compound & symmetry & system & functional & remark & result \\
\hline
In$_3$GaN$_3$As & P3m1, No. 156 & neutral N-site vacancy (next to 4 In), 32-atom simulation cell & r2SCAN & - & mean radial displacement of the defect's first coordination shell (positive outward) -0.185 Å; maximum change in position of a host atom 0.748 Å \\
Tl2BrCl & P4/mmm & - & HSE06 & doubtful: it includes the strain energy of another functional's geometry & ΔE$_{mix}$ vs. Fm-3m TlBr and Fm-3m TlCl 8.437 meV atom⁻¹ \\
beta-Cu2P2O7 & C2/m & (110) surface, 15.6 Å film & PBE & - & mean nearest-neighbor separation 1.613 Å; film thickness (nucleus to nucleus) 14.20 Å; minimum interatomic distance 1.524 Å \\
SnPtSe$_4$ & - & 2D sheet & r2SCAN & - & theoretical energy band gap 1.07 eV \\
Ti$_4$CN$_3$ & Cmmm, No. 65 & - & PBE & - & density of states within about 0.4 eV of the Fermi energy 0.375 states/eV per atom \\
InGaAsBi & Pmm2, No. 25 & neutral Bi-site vacancy, in-plane biaxial strain of +2.4%, (100)-oriented ({100} in the tetragonal setting), supercell size 32 atoms & PBE & - & mean radial displacement of the defect's first coordination shell (positive outward) 0.014 Å; maximum change in position of a host atom 0.655 Å \\
rutile GeO2 & P42/mnm & (001) surface, 8.7 Å film & PBE & - & specific surface energy 1.85 J/m2 \\
L12 Pd$_3$Fe(111) slab & - & 6.6 Å thick layer & PBEsol & - & work function 5.16 eV \\
sodium bismuth disulfide (NaBiS$_2$) & Fdd2, No. 43 & (100) surface plane, 10.2 Å thick layer & PBE+D3(BJ) & - & E$_{vac}$ − E$_{CBM}$ 3.89 eV \\
TiPtSi$_2$ & P2$_1$/m, No. 11 & - & PBEsol & - & minimum interatomic distance 2.418 Å \\
wurtzite CdTe & P63mc & (11-20) surface, 11.7 Å film & PBE+D3(BJ) & doubtful: it includes the strain energy of another functional's geometry & specific surface energy 0.40 J/m2 \\
In4Se3S & Pm & sheet, 1 layer & PBE+D3(BJ) & - & energy of cleavage 0.30 J/m2 \\